Within MACE-MPA-0+D3(BJ) (machine-learned potential), a substitutional carbon impurity at the nitrogen site (next to 1 In and 5 Sc) in ordered Sc₀.₈In₀.₂N (C2/m) (1 in 15) is found to have a substitution energy E_sub of 3.38 eV.

A freestanding sheet of PdTa₂S₆ (C2/m) (1 layer) was studied in rev-vdW-DF2, where its electronic density of states near the Fermi level (within about 0.2 eV) equals 0.141 states/eV per atom.

The (010) surface of NiSb2 (Pnnm) (15.7 Å film) was studied in PBEsol, where its electronic density of states near the Fermi level (within about 0.2 eV) equals 0.483 states/eV per atom.

the Ga₂Li₃ (0001) surface (R-3m) (18.4 Å film) was studied in WC (remark: doubtful: it includes the strain energy of another functional's geometry), where its γ_surf equals 1.93 J/m2.

Within PBEsol, ordered In₀.₆Al₀.₄N (Cm) is found to have an electron band mass of 0.11 m₀.

the NiCoSi₂ (1 0 0) surface (Pmn2₁) (4.7 Å film) was studied in PBEsol, where its E_vac − E_F equals 4.90 eV.

Within GW (G₀W₀@PBE), alpha-quartz SiO₂ is found to have a calculated energy gap of 8.83 eV. As measured, it has a band gap of 9.0 eV (quartz, approximate).

Within PBEsol, the hexagonal close-packed Ir (10-10) surface (7.1 Å film) is found to have an electronic density of states near the Fermi level (within about 0.2 eV) of 1.313 states/eV per atom.